Computed values

crystal	symmetry	case	theory	remark	result
Mg2Pd3As2	No. 12	-	MACE-MPA-0 (machine-learned potential)	doubtful: it relaxed to a cell whose proportions differ from the given one's by over 8%	E_f -0.55 eV per atom
In2GaAl3As6	No. 1	-	DD-PBE0	-	calculated widest band gap in the vicinity of the Fermi level 1.283 eV; calculated energy gap between occupied and unoccupied states 1.283 eV
KIrF6	-	(11-20) surface slab, about 8 Å thick, orientation given in the ordered crystal's axes, with bromine in place of the outermost fluorine	r²SCAN	doubtful: the cells may be in different spin or electronic states, so their differences needn't come from the stated change	electron affinity χ 5.79 eV
TiPtSe3Te	Cm	-	r²SCAN+D3(BJ)	-	a-axis length 6.460 Å; unit-cell edge length b 3.729 Å; c lattice constant 11.43 Å; D_calc 7.328 g/cc; mean NN distance 2.576 Å; mean interatomic distance between titanium and its 6 nearest neighbouring atoms 2.593 Å
MgLa4Zn3	No. 47	substitutional Sr on the La site (next to 6 La, 2 Mg and 6 Zn), substituted fraction x = 1/16	vdW-DF3-opt1	-	density of states within about 0.4 eV of the Fermi energy 0.974 states/eV per atom
Cs2IrCl4Br2(100) surface	No. 139	14.8 Å thick	HSE12	-	maximum local spin moment 0.702 Bohr magnetons
FePt2(10-10) surface	No. 194	14.9 Å thick	MEAM (force field)	-	surface energy 2.40 J m⁻²
KYIn2Cl6	R3	Sr substituting for Y, 1 in 4	GGA-PBEsol	-	ΔE_sub 1.41 eV
LiLa2TaO6	R-3	-	MACE-MPA-0 (machine-learned potential)	-	lowest ω_opt(Γ) (< 0 if imaginary) -74.41 cm⁻¹
Ti4Co7Ge6	No. 229	substitutional Re on the Ti site, substituted fraction x = 1/8	GGA-PBEsol	-	ΔE_sub 2.82 eV
Sr2MgZn	No. 123	-	r²SCAN+D3(BJ)	-	E_f -0.10 eV per atom
Ag6InGa8	R-3	neutral Ag vacancy, 30-atom cell	GGA-PBEsol	-	density of states within about 0.4 eV of the Fermi energy 0.299 states/eV per atom